r2SCAN predicts that YbPdZn (space group Pnma) has a shear modulus of 24.9 GPa, a Young's modulus of 67.8 GPa, a Poisson ratio of 0.36, a density of 9.92 g/cm³, a hydrostatic bulk modulus of 82.9 GPa and a universal anisotropy index of 1.4.